First-principles data

Task: estimate the HSE06 result for a S–Zr defect pair (S_N–Zr_Al) in wurtzite aluminum nitride (charge +1, spin 1/2, about Cs symmetry, nucleus: Zr with 4 N at 2.04 to 2.42 Å and 1 S at 2.44 Å, part of the defect and with the most spin) (remark: hardly checked against measurements for such a metal; much of the isotropic part may be the PAW potential's error; the isotropic part is numerically unsure by about 3 MHz; the orbital term is left out, and may be large; the isotropic part lacks core polarization).
Answer: zirconium-91 principal hyperfine coupling (smallest in magnitude) 68.0 MHz, ⁹¹Zr hyperfine interaction tensor eigenvalue of second-largest magnitude 70.3 MHz and A(⁹¹Zr) principal value (largest in magnitude) 121 MHz

Task: estimate the r2SCAN result for 4H-SiC (P63mc) with Pb on 1.56% of the Si sites (7.6×10²⁰ cm⁻³) (periodic array of neutral dopants, site beside 4 C (hexagonal), at the undoped r2SCAN lattice, site symmetry 3m) (remark: not checked against measurements; another form is close in energy, and other methods may prefer it).
Answer: interatomic distance from Pb averaged over its first nearest neighbors (1NN) 2.148 angstrom, shortest Pb nearest-neighbor distance 2.146 angstrom, max. Pb NN distance 2.154 angstrom, displacement Δr of Pb relative to the host lattice site 0.01 angstrom, mean nearest-neighbour distance at the substitution site in the pristine host 1.888 angstrom and average relative change in lattice parameter for an unconstrained cell 0.317 %

Task: estimate the r2SCAN-D4//ωB97X-D3(BJ) result for gaseous WOCl4(thf) (name: tetrachlorooxo(tetrahydrofuran)tungsten) (remark: not checked against measurements).
Answer: IE_v 9.67 eV, adiabatic ionisation energy 9.31 eV, VEA 2.68 eV, adiabatic electron affinity (EA_a) 2.95 eV and vertical detachment energy (VDE) of the anion 3.12 eV

Q: What does optB86b-vdW on r2SCAN geometries give for Li on Zr's site in ZrC [Fm-3m] (rich limits set by the pure elements or spontaneous vacancies, ignoring other compounds) (remark: not checked against measurements)?
A: The Li impurity formation energy in the Zr-rich limit, referenced to bulk Li is 5.34 eV and the Li impurity formation energy in the C-rich limit, referenced to bulk Li is 4.15 eV.

Q: What does PW6B95-D3(BJ)//ωB97X-D3(BJ) give for the gas-phase protolysis Ga(CH3)3 + CH3SH → Ga(CH3S)(CH3)2 + CH4 (remark: the same calculation in ωB97M-V missed its lab check on activation energies)?
A: The enthalpic barrier at 298 K from infinitely separated reactants along the singlet reaction path is 38.5 kJ/mol.

Q: What does HSE06 on r2SCAN geometries give for an O atom (bonded to 1 In, 1 Ga and 1 Zn; 3.36 Å from the defect) at an O vacancy with one H 2.0 Å away (charge -1; as H on metal; the missing O was bonded to 3 In and 1 Ga; the metals nearest to the vacant site are Ga at 1.8 Å, In at 1.8 Å, In at 2.2 Å, In at 2.4 Å and Ga at 3.8 Å) in amorphous In-Ga-Zn oxide (In:Ga:Zn = 3:2:1) (remark: such values missed their lab check; a learned potential made the glass; it may ionize in a larger cell; metals trap two of the electrons, and in HSE06 such forms are almost never as stable as charge +1)?
A: The electric quadrupole coupling constant C_Q of the O-17 nucleus is 3.96 MHz.

Task: estimate the rev-vdW-DF2 result for a bilayer of GaSe-type Ga2SSe (S-Ga-Ga-Se from the bottom) on PtSe2 in AbC BaaB stacking (sites lettered from the bottom, anions in capitals, strained to a common lattice) (remark: not checked against measurements).
Answer: energy of the valence band top measured from the vacuum level above -5.418 eV and energy of the conduction band bottom with the top-side vacuum level set to zero -4.199 eV

Q: What does HSE06 give for Cl on Te's site in trigonal Te [P3121] (with the pure elements as reservoirs) (remark: an unsure finite-size correction; not checked against measurements)?
A: The defect formation energy E^f for a mid-gap Fermi level is -0.01 eV.

Task: estimate the HSE06 + transition-state theory with r2SCAN prefactors result for amorphous indium zinc oxide (In:Zn = 5:1 in atomic ratio) with interstitial hydrogen (174-atom model no. 3) (remark: a learned potential made the glass; the activation energy is too high, to judge by measurements; corrected for the glass's own relaxation).
Answer: common logarithm of the defect's effective diffusion coefficient in cm² s⁻¹, 400 °C, E_F = E_C, trapping at charge -1 included -9.2

Task: estimate the harmonic transition-state theory on r2SCAN+rVV10//rev-vdW-DF2 result for Zn(C₂H₅)₂(ads) → Zn(C₂H₅)(ads) + C₂H₅(ads) on Cl-covered Ir(111), initial Cl coverage 6.8 atoms nm⁻² (cell cross-section 1.03 nm^2) (remark: the same calculation in rev-vdW-DF2 missed its lab check on clean surfaces' barriers; the saddle is mainly another motion than the bond's breaking; may be too fast, as any rise to the separated fragments isn't counted).
Answer: log10 of the reactive uptake coefficient at 300 °C, excluding site blocking by the layer 0.0

Q: What does r2SCAN+rVV10 give for a vacuum-separated HfO₂ (-111) slab containing 5 cation layers and constructed from the monoclinic structure (space group P21/c) (4 O replaced by NH on each surface per 44 Å² cell) (remark: not checked against measurements; sensitive to the arrangement of H; the k-mesh can miss a band edge)?
A: The average bulk-based EA of the two surfaces is 0.34 eV.

Q: What does LAK on r2SCAN geometries give for a Zn atom (bonded to 4 O; 2.93 Å from the defect) at an O vacancy holding one H (charge +1; as H on metal; the missing O was bonded to 4 In; nearest metals In at 2.1 Å, In at 2.2 Å, In at 2.4 Å, In at 2.7 Å and Zn at 3.0 Å) in amorphous indium gallium zinc oxide with an atomic ratio of In:Ga:Zn = 2:1:3 (remark: such values missed their lab check; a learned potential made the glass)?
A: The ⁶⁷Zn quadrupole coupling constant (C_Q) is 22.4 MHz.

Q: What does r2SCAN molecular dynamics give for a primary As recoil in ordered In₀.₅Ga₀.₅As (CuAu-ordered zinc blende structure, bonded to 2 Ga and 2 In, 144-atom cell at 0 K, kicked along [1 -0.15 -0.7], 42° from pointing at a bonded neighbour, on a line that passes 1.1 Å from the As atom 4.2 Å ahead, one trajectory after a recoil of 15.7 eV)?
A: The closest approach between any gallium atom and any indium atom in the cell is 2.57 angstrom and the shortest In-In interatomic distance in the supercell during the trajectory is 2.64 angstrom.

Q: What does ωB97X-D3(BJ) give for the gas-phase addition Mo((CH3)3CN)2(N(CH3)2)2 + HCl → Mo((CH3)3CNH)((CH3)3CN)(N(CH3)2)2Cl?
A: The Mo partial charge in the first reactant (Hirshfeld scheme) is 0.76 e, the H–Cl bond length (reacting bond, second reactant) is 1.28 angstrom and the second-reactant Mayer bond order for the H–Cl bond that undergoes reaction is 0.99.

Q: What does PBEsol on rescaled r2SCAN geometries give for the bound O–vacancy pair, with the vacancy on the Ni site, in nickel monosilicide [Pnma] (relative to the defect-free crystal, O adjacent to 3 Si, H₂O as O source and H₂ as by-product, pure Ni as reservoir for the removed Ni) (remark: not checked against measurements)?
A: The energy of solution ΔE_sol (ZPE not included) is 2.65 eV and the solution energy E_sol with r²SCAN ZPE is 2.44 eV.

Task: estimate the LAK on r2SCAN geometries result for an O atom (bonded to 4 Zn; 2.52 Å from the defect) at interstitial H (charge -1; as a hydroxyl; nearest metals Zn at 2.2 Å, Zn at 2.4 Å, Zn at 2.5 Å, Zn at 2.5 Å and Zn at 2.6 Å) in amorphous In-Zn-O with In:Zn = 1:3 (remark: such values missed their lab check; a learned potential made the glass; it may ionize in a larger cell; metals trap two of the electrons, and in HSE06 such forms are almost never as stable as charge +1).
Answer: electric quadrupole coupling constant C_Q of the O-17 nucleus 3.10 MHz

Q: What does ωB97M-V/SMD//B3LYP-D4 give for the aqueous-phase oxidation by the ClO⁻ anion of the Si-Si bond in SiH₂-Si on a silicon (100) surface modeled by an edge of a ten-atom silicon cage with H termination (3 extra explicit H2O, [etchant] = 1 M, multistep oxidation pathway) (remark: this method missed its lab check)?
A: The relative Gibbs energy of the pre-reactive complex (25 °C, separated reactants as zero) is 35.5 kJ/mol, the Gibbs energy of activation Δ‡G for TS1 measured from the isolated reactants (formation of the Si-O bond, 25 °C) is 44.6 kJ/mol, the Gibbs free energy of the intermediate (adduct) relative to the separated reactants at 25 °C is 36.8 kJ/mol, the Gibbs energy of the second transition state relative to the separated reactants (Si-O forms, Si-Si breaks and O-Cl breaks, 25 °C) is 61.2 kJ/mol and the ΔG_PC relative to isolated reactants (T = 25 °C) is -414.7 kJ/mol.

Task: estimate the PBEsol ΔSCF on r2SCAN+rVV10 geometries result for a C atom (in CH3O; bonded to 3 H and O) of the adsorbed product of the step MeOH → OMe* + H* (MeOH dissociates at a bond to H) on bare InP(110) (coverage 0.68 per nm²) (remark: its lab check passed, but had no case like this; the product may have lower forms).
Answer: C 1s binding energy (referenced to the vacuum level of the adsorbate-free surface, calibrated to one measured line) 289.95 eV

Task: estimate the r2SCAN result for oxygen vacancy with 2 incorporated hydrogen atoms near the interface of monoclinic HfO₂(001) on amorphous SiO₂ (at a depth of 2.5 Å in monoclinic HfO₂ from interface 1) (remark: one site in one model; the passivant doesn't stay bonded at the defect; its depth differs with its charge; not checked against measurements).
Answer: binding energy (positive if bound) relative to 2 separate atoms of interstitial H 4.7 Å into the monoclinic HfO2 (Fermi level at the VBM of monoclinic HfO2) -0.05 eV

Task: estimate the PBEsol ΔSCF on r2SCAN+rVV10 geometries result for a surface Cu atom (bonded to 8 Cu, and to C of the adsorbate; 0.1 Å above the adsorbate-free surface's top heavy atom; one of 2 alike) beside intact adsorbed aniline on bare Cu(100) (coverage 0.99 per nm²) (remark: its lab check passed, but had no case like this).
Answer: binding energy of the Cu 2p3/2 photoemission line (zero at the Fermi level, calibrated using one measured line) 932.63 eV and Cu 2p3/2 chemical shift referenced to the substrate's own Cu 2p3/2 line -0.18 eV

Q: What does r2SCAN+rVV10 give for the band of the antisymmetric deformation of CH3 bonded to Si (6 modes per cell) at the reacting site before the step O-SiMe3* + Al2Me6 → O-Al2Me5* + SiMe4 (earlier: SiMe3(NMe2) binds at O-H and loses NMe2 as HNMe2) on hydroxylated α-Al2O3(0001), with 15.3 bridging OH per nm² (1.4 nm² cell) (remark: such values missed their lab check in r2SCAN+rVV10)?
A: The intensity-weighted mean harmonic frequency is 1484 cm^-1 and the harmonic frequency of the deuterated isotopologue (D replacing H) is 1071 cm^-1.

Task: estimate the r2SCAN+rVV10 result for the band of the O-H stretch of hydrogen-bonded OH bonded to Ge (the lower in wavenumber of 2 such; one mode per cell) at the reacting site after the step Ge-O-H* + Hf(NMe2)4 → Ge-O-Hf(NMe2)3* + HNMe2 (earlier: GeCl4 binds at O-H and loses Cl as HCl, then H2O replaces the grafted group's Cl with OH, releasing HCl (three times)) on α-cristobalite SiO₂(101) surface with 4.9 single silanol groups per nm² (supercell cross-section 1.6 nm²) (remark: the product may have lower forms).
Answer: average bond length for the stretching mode 0.994 angstrom, axial component of the bond's Cartesian interatomic force constant 35.4 eV/Å² and H-bond contact distance between H and N 1.95 angstrom

Task: estimate the ωB97M-V//r2SCAN+rVV10 result for F₂ at the mono-Cl-terminated Si(111) surface, one Cl per topmost Si (molecular adsorbate, areal density 0.87 nm⁻²) (remark: not checked against measurements; at best metastable, as a reacted form is lower in r2SCAN+rVV10).
Answer: energy of adsorption, negative when adsorption is favorable -0.05 eV

Task: estimate the rev-vdW-DF2//r2SCAN+rVV10 result for the ligand transfer F* + BCl3 → Cl* + BFCl2, which hands Cl to a top Li atom (originally bonded to 5 F) on LiF(100) surface (1.18 nm^2 surface supercell) (remark: r2SCAN+rVV10 missed its lab check on barriers; a lower path may exist; a more strongly bound state lies off this path; the saddle may be that of another motion).
Answer: overall energy barrier, desorption included (largest energy rise from any state to any later state) 0.48 eV